Calculated properties

Task: estimate the B3LYP-D4/C-PCM with no outer waters result for [Ti(H3SiO4)(OH)5]2- in aqueous media (octahedral, singlet, ligand bound by 1 O, protonated at O ×3; ligand, in any protonation state: silicate).
Answer: bond length between Ti and the ligand O atom 1.979 Å, minimum Ti–OH bond distance 1.932 Å and longest Ti–OH bond 2.016 Å